Simulation summary

| Compound | Space group | Theory | Result |
|---|---|---|---|
| URh2Ge2 | P4/nmm | r²SCAN | ⟨q_Bader⟩(U) 1.66 e; ⟨q_Bader⟩(Rh) -0.86 e; ⟨q_Bader⟩(Ge) 0.03 e |
| KSnF3 | P-1 | r²SCAN | ⟨q_Bader⟩(K) 0.90 e; ⟨q_Bader⟩(Sn) 1.52 e; ⟨q_Bader⟩(F) -0.81 e |
| HfZrS4 | C2/m, monoclinic | r²SCAN+rVV10 | ⟨q_Bader⟩(Hf) 2.24 e; ⟨q_Bader⟩(Zr) 2.20 e; ⟨q_Bader⟩(S) -1.11 e |
| PbRhH2F8 | C2/m | r²SCAN+rVV10 | ⟨q_Bader⟩(Pb) 1.67 e; ⟨q_Bader⟩(Rh) 2.01 e; ⟨q_Bader⟩(H) 0.75 e; ⟨q_Bader⟩(F) -0.65 e |
| Ni2Cu3Ga | Cmcm, orthorhombic | r²SCAN | ⟨q_Bader⟩(Ni) -0.16 e; ⟨q_Bader⟩(Cu) 0.01 e; ⟨q_Bader⟩(Ga) 0.30 e |
| YAsS3 | Ama2 | r²SCAN+rVV10 | ⟨q_Bader⟩(Y) 2.05 e; ⟨q_Bader⟩(As) 0.90 e; ⟨q_Bader⟩(S) -0.98 e |
| Rb2Zn3F8 | C2/m | r²SCAN | ⟨q_Bader⟩(Rb) 0.92 e; ⟨q_Bader⟩(Zn) 1.50 e; ⟨q_Bader⟩(F) -0.79 e |
| RbCuCoSe3 | P21/m, monoclinic | r²SCAN | ⟨q_Bader⟩(Rb) 0.80 e; ⟨q_Bader⟩(Cu) 0.40 e; ⟨q_Bader⟩(Co) 0.62 e; ⟨q_Bader⟩(Se) -0.61 e |
| Nb2FeRu5B2 | P4/mbm | r²SCAN | ⟨q_Bader⟩(Nb) 1.39 e; ⟨q_Bader⟩(Fe) 0.48 e; ⟨q_Bader⟩(Ru) -0.54 e; ⟨q_Bader⟩(B) -0.29 e |
| Mn6CoRu | Cmmm, orthorhombic | r²SCAN | ⟨q_Bader⟩(Mn) 0.27 e; ⟨q_Bader⟩(Co) -0.53 e; ⟨q_Bader⟩(Ru) -1.07 e |
| Li4CaB10O16(OH)4 | Pnc2, orthorhombic | r²SCAN | ⟨q_Bader⟩(Li) 0.91 e; ⟨q_Bader⟩(Ca) 1.68 e; ⟨q_Bader⟩(H) 0.58 e; ⟨q_Bader⟩(B) 2.43 e; ⟨q_Bader⟩(O) -1.60 e |
| Rb4Pu3HfS8 | R-3m, rhombohedral | r²SCAN+rVV10 | ⟨q_Bader⟩(Rb) 0.79 e; ⟨q_Bader⟩(Pu) 1.72 e; ⟨q_Bader⟩(Hf) 2.23 e; ⟨q_Bader⟩(S) -1.32 e |